DFT results

compound & symmetry & functional & formation energy per atom [eV per atom] \\
\hline
Hg$_2$TiSe$_2$S$_2$ & Fmm2, no. 42 & DFT-r2SCAN & -0.64 \\